| compound | space group | system | method | remark | result | experiment |
|---|---|---|---|---|---|---|
| CuLaOS (100) | #129 | 5.9 Å film | LDA | - | CBM depth below vacuum 2.9 eV | - |
| ordered Sn0.5Ge0.5Se (11-20) | #160 | 8.2 Å film | PBE | - | surface energy 0.2 J/m2 | - |
| Co3Mn (110) | #123 | 5.9 Å film | PBEsol | - | mean density of states in a window of roughly ±0.2 eV centred on EF 1.167 states/eV per atom; spin polarization around the Fermi energy -43.58 %; maximum spin magnetic moment on a single atom 3.373 μB | - |
| Sn2GeSeTe2 (010) | #11 | 8.7 Å film | HSE06@PBE | - | theoretical band gap 1.0 eV | - |
| Ge2Bi2Te5 | #8 | - | PBEsol | - | mean atomic volume 31 A^3/atom | - |
| NiPtSi2 | #26 | - | PBE | - | unit-cell parameter a 3.475 Å; b 5.861 Å; lattice parameter c 5.408 Å; ρ 9.344 g/cm³; nearest-neighbor distance averaged over all atoms 2.338 Å; minimum nearest-neighbour distance 2.317 Å | - |
| GaAl3BAs5 | #160 | - | PET-OMat-S (machine-learned potential) | doubtful: the cell and its end members may not have kept one structure | mixing enthalpy with respect to R3m Ga4BAs5 and R3m Al4BAs5 2.696 meV atom⁻¹ | - |
| akimotoite (MgSiO3) | #148 | (11-20) surface, 7.2 Å film | PBE | - | surface energy 1.3 J/m2 | - |
| Ga3P2As | I-4m2 | - | HSE06@PBE | - | theoretical band gap 2.1 eV | - |
| wurtzite ZnS | - | - | PBEsol | - | theoretical largest Eg near the Fermi energy 1.956 eV; theoretical energy separation between the highest filled and lowest empty states 1.956 eV | band gap 3.91 eV (2H, 2 K, gap at Gamma) |
| BaSrZn2O2S2 | Amm2 | (010) surface, 5.8 Å film | HSEsol | - | theoretical minimum direct band gap 3.171 eV | - |
| L12 Pt3Y | #221 | neutral yttrium monovacancy, 32-atom cell | LAK | - | mean density of states in a window of roughly ±0.4 eV centred on EF 0.685 states/eV per atom | - |
| K (110) | #229 | 3.7 Å film | r2SCAN | - | mean density of states in a window of roughly ±0.2 eV centred on EF 0.704 states/eV per atom | - |
| V2TiTaSi8 | #21 | - | PET-OMat-S (machine-learned potential) | - | B0 167 GPa | - |
| InAl4Sb5 | R3m | (11-20) surface, 6.7 Å film | revPBE | - | theoretical minimum direct band gap 0.293 eV | - |
| CuNaO2 | #12 | silver substitutional on copper, 1 in 6 | PBE | doubtful | ΔE_sub 1.3 eV | - |